Calculated properties

zinc blende beryllium selenide in No. 216, Sn_{Se} defect, 1 in 27
functional: PBEsol
remark: doubtful: the moment doesn't fit the electron count, so bands are partly filled on this k-mesh
total magnetic moment per cell: 1.778 μB
maximum local spin moment: 0.291 μB

LaAuS2 in Pbcm, neutral Cu interstitial, 32-atom cell
functional: r2SCAN
remark: doubtful
total magnetic moment per cell: 0.000 μB
maximum local spin moment: 0.000 μB